Calculated properties

Compound, System, Theory, Remark, Mean distance between barium and its coordinating neighbours [angstrom], d_min of Ba bonds [angstrom], Effective coordination number (ECoN) of Ba, Maximum displacement of barium atoms from their ideal sites [angstrom], Mean distance between zirconium and its coordinating neighbours [angstrom], d_min of Zr bonds [angstrom]
perovskite BaZrO₃ with 2 Ta substituting for Zr and 1 Ba vacancy per 8 formula units, "lowest-energy configuration found, relaxed to zero stress, space group R3̄m", r²SCAN+rVV10, not checked against measurements, 2.918, 2.808, 11.9, 0.00, 2.097, 2.057